Formula; Space group; Theory; Result
Sr₂LaPt₄Sn₃; P4̄m2; r2SCAN; "ε2^inter(0.5 eV) 57; ε2^inter(0.75 eV) 39; ε2^inter(1 eV) 24; ε2^inter(1.25 eV) 22; ε2^inter(1.5 eV) 22; ε2^inter(2 eV) 13"
TaMnFe₄; F4̄3m; r2SCAN; "ε2^inter(3 eV) 15; ε2^inter(5 eV) 11"
Y3Ru2Ag; P4/mmm; r2SCAN; "ε2^inter(3 eV) 9.4; ε2^inter(5 eV) 8.3"
Sr4PdGa3; Pmm2; r2SCAN; "ε2^inter(0.5 eV) 53; ε2^inter(0.75 eV) 40; ε2^inter(1 eV) 22; ε2^inter(1.25 eV) 15; ε2^inter(1.5 eV) 20; ε2^inter(2 eV) 10"
PdZr₃S₆; R3̄; r2SCAN; "ε2^inter(3 eV) 7.5; ε2^inter(5 eV) 5.5"
Cu₆Zn₈Si; R3̄; r2SCAN; "ε2^inter(3 eV) 13; ε2^inter(5 eV) 5.7"
Cu₃HfTe₄; P4̄3m; r2SCAN+rVV10; "ε2^inter(0.5 eV) 13; ε2^inter(0.75 eV) 4.0; ε2^inter(1 eV) 3.5; ε2^inter(1.25 eV) 1.6; ε2^inter(1.5 eV) 1.3; ε2^inter(2 eV) 0.55"
CuNi2Te4; Fd-3m; r2SCAN; "ε2^inter(0.5 eV) 105; ε2^inter(0.75 eV) 42; ε2^inter(1 eV) 24; ε2^inter(1.25 eV) 23; ε2^inter(1.5 eV) 21; ε2^inter(2 eV) 15"
Na₂Pd₆P; Fm3̄m; r2SCAN; "ε2^inter(0.5 eV) 33; ε2^inter(0.75 eV) 39; ε2^inter(1 eV) 58; ε2^inter(1.25 eV) 25; ε2^inter(1.5 eV) 18; ε2^inter(2 eV) 8.9"
Y₂MgIr₃Ga₄; P4̄m2; r2SCAN; "ε2^inter(3 eV) 10; ε2^inter(5 eV) 7.5"
Ca₄Pd₃Ga; Pmm2; r2SCAN; "ε2^inter(0.5 eV) 66; ε2^inter(0.75 eV) 47; ε2^inter(1 eV) 28; ε2^inter(1.25 eV) 20; ε2^inter(1.5 eV) 19; ε2^inter(2 eV) 13"
MgZr₂Pd₃; P4/mmm; r2SCAN; "ε2^inter(3 eV) 6.8; ε2^inter(5 eV) 11"
Rb₉Au₃O₂; P3̄m1; r2SCAN; "ε2^inter(0.5 eV) 10; ε2^inter(0.75 eV) 4.3; ε2^inter(1 eV) 2.7; ε2^inter(1.25 eV) 1.5; ε2^inter(1.5 eV) 1.1; ε2^inter(2 eV) 1.1"
Y2PSe; R-3m; r2SCAN; "ε2^inter(0.5 eV) 5.1; ε2^inter(0.75 eV) 1.6; ε2^inter(1 eV) 1.1; ε2^inter(1.25 eV) 8.2; ε2^inter(1.5 eV) 3.1; ε2^inter(2 eV) 1.4"
Y₂ScPtAu₂In₃; Amm2; r2SCAN; "ε2^inter(0.5 eV) 17; ε2^inter(0.75 eV) 18; ε2^inter(1 eV) 32; ε2^inter(1.25 eV) 24; ε2^inter(1.5 eV) 24; ε2^inter(2 eV) 21"
Y₂Pd₅Cu; Pbam; r2SCAN; "ε2^inter(0.5 eV) 0.80; ε2^inter(0.75 eV) 0.46; ε2^inter(1 eV) 1.3; ε2^inter(1.25 eV) 7.9; ε2^inter(1.5 eV) 18; ε2^inter(2 eV) 25"